1. HfO2 (hafnium dioxide) [Pca2_1], Al–Sc defect pair (Al_Hf–Sc_Hf), charge -1, spin 1/2, about C1 symmetry, nucleus: O with 1 Sc at 2.04 Å and 2 Hf at 2.09 to 2.15 Å, 2.81 Å from the atom with the most spin: HSE06 (remark: this charge is never the stable one; the electron may be partly the host's own) oxygen-17 hyperfine interaction tensor eigenvalue closest to zero -1.66 MHz, oxygen-17 hyperfine interaction tensor eigenvalue with the middle absolute value -1.80 MHz, largest-magnitude principal value of the ¹⁷O hyperfine tensor -19.5 MHz, core-polarisation term of the isotropic ¹⁷O HFCC 4.82 MHz